Computed values

SG4 run on Na1 O6 Sc1 Ti2 [R3, no. 146] finished: average ε∞ = 5.666, long-wavelength refractive index n∞ averaged over polarisation directions = 2.380, birefringence (ne − no) = -0.152
r2SCAN meta-GGA run on Au2 Cs1 K3 P2 [Pm, no. 6] (remark: doubtful) finished: average ε∞ = 6.110, long-wavelength refractive index n∞ averaged over polarisation directions = 2.472
DFT (PBEsol) run on Cl1 N3 Sr1 [P21/m, no. 11] finished: average ε∞ = 3.330, long-wavelength refractive index n∞ averaged over polarisation directions = 1.825
DFT-LDA run on Pb2 S3 Sr1 [P-3m1, no. 164] (remark: doubtful) finished: average ε∞ = 9.746, long-wavelength refractive index n∞ averaged over polarisation directions = 3.122
DFT (PBEsol) run on Cu2 Mg1 O4 [Pmna, no. 53] (remark: doubtful) finished: average ε∞ = 9.962, long-wavelength refractive index n∞ averaged over polarisation directions = 3.156
PBEsol+U+D3(BJ)-ATM run on Ca1 O6 V2 [C2/m, no. 12] finished: average ε∞ = 3.859, long-wavelength refractive index n∞ averaged over polarisation directions = 1.964
DFT (PBEsol) run on Se5 Sn1 Zn4 [Imm2, no. 44], +1% equibiaxial strain in (001), other strain components zero (remark: doubtful) finished: average ε∞ = 8.611, long-wavelength refractive index n∞ averaged over polarisation directions = 2.934
DFT (PBEsol) run on Ag1 Br4 Cs1 Cu1 Li1 [C2, no. 5] finished: average ε∞ = 3.486, long-wavelength refractive index n∞ averaged over polarisation directions = 1.867
r2SCAN meta-GGA run on In2AlGaSe4 [P1] (remark: doubtful: this method may have relaxed the cell to another structure than the given one) finished: average ε∞ = 8.634
AK13 run on Ca1 H6 Lu1 Na1 [P-6, no. 174], -1% (0001) biaxial strain finished: average ε∞ = 3.385, long-wavelength refractive index n∞ averaged over polarisation directions = 1.840, birefringence (ne − no) = 0.069
r2SCAN meta-GGA run on K2LaYTe4 [P2/m] finished: average ε∞ = 5.693, long-wavelength refractive index n∞ averaged over polarisation directions = 2.386
r2SCAN+D3(BJ)-ATM run on Ba2 La2 O2 S3 [C2/m, no. 12] finished: average ε∞ = 4.582, long-wavelength refractive index n∞ averaged over polarisation directions = 2.140
r2SCAN meta-GGA run on In3 Sc1 Se6 [R3, no. 146] (remark: doubtful) finished: average ε∞ = 10.15, long-wavelength refractive index n∞ averaged over polarisation directions = 3.186
HLE16 run on RbLi2InBr4Cl2 [P-1] finished: average ε∞ = 2.387, long-wavelength refractive index n∞ averaged over polarisation directions = 1.545
DFT (PBEsol) run on Mg5ZnSe6 [Cm] finished: average ε∞ = 5.137, long-wavelength refractive index n∞ averaged over polarisation directions = 2.267
DFT (PBEsol) run on As4 Ge1 Mg2 Si1 [I-4, no. 82] (remark: doubtful) finished: average ε∞ = 11.20, long-wavelength refractive index n∞ averaged over polarisation directions = 3.347